With HSE06, we obtain for In$_{2}$TeS [Ima2] a calculated band gap of 0.40 eV.
Calculations on a (1 1 0)-oriented TaNbVW surface [F-43m] (11.2 Å film) with r2SCAN+SOC yield a surface energy of 2.68 J/m².
Calculations on a (10-10)-oriented Ta$_{2}$W$_{9}$Mo surface [P-3m1] (3.9 Å film) with r2SCAN yield a density of states within about 0.2 eV of the Fermi level of 0.755 states/eV per atom.
Calculations on Re substituting for Zn in ZnAl$_{2}$O$_{4}$ spinel (1 in 8) with r2SCAN (remark: doubtful: a missing or small moment may come from starting with too little spin, or none) yield a net spin moment of the cell of 0.925 μB and a largest spin moment on one atom of 0.652 μB.
With PBEsol, we obtain for a neutral native N interstitial in Hf$_{3}$ZrN$_{2}$ [P-3m1] (36-atom cell) a density of states within about 0.4 eV of the Fermi level of 0.572 states/eV per atom.
Calculations on a neutral Au vacancy defect (next to 2 Au, 4 Mg and 6 Pd) in Mg$_{2}$Pd$_{5}$Au$_{5}$ [C2/m] (36-atom cell, from the pure elements) with r2SCAN+SOC (remark: doubtful: it includes the strain energy of another functional's geometry) yield a formation energy of 1.51 eV.
With PBEsol, we obtain for a film, in (110) orientation, of CaLaZnIn (about 8 Å thick, with Eu for the outermost Ca) a mean distance to the nearest neighbour of 3.175 Å, a height between the outermost atoms of 5.505 Å and a distance from a replaced site to the nearest atom of the rest of the film of 3.314 Å.
Calculations on a neutral Ga vacancy defect in Zr$_{2}$Ni$_{4}$GaSb [P-3m1] (32-atom cell, from the pure elements) with LDA (remark: doubtful: it includes the strain energy of another functional's geometry) yield a formation energy of 3.72 eV.
Calculations on Al$_{3}$InGa$_{6}$P$_{10}$ [P1] with HSE06 yield a calculated band gap of 2.28 eV.
Calculations on Pd substituting for Ni in LaIr$_{3}$Ni$_{2}$ [P6/mmm] (1 in 12) with TM (remark: doubtful: it includes the strain energy of another functional's geometry) yield a substitution energy of 0.27 eV.
Calculations on Fe substituting for Mo in MoNi$_{2}$Si$_{3}$ [Pmc2$_{1}$] (1 in 4) with r2SCAN+rVV10 yield a substitution energy of 1.04 eV.
Calculations on a (1 0 0)-oriented MoFePtNi surface [I-4m2] (3.6 Å film) with PBEsol yield a net magnetic moment of 0.60 μB per atom.